First-principles data

crystal, space group, case, functional, result
Mg2CdZn3Se6, P3m1, lattice fixed to that of Mg2CdZn3S6, HSE, calculated Eg^dir 2.780 eV
CsYSe2, P-3m1, -, HSE, calculated E_gap 2.83 eV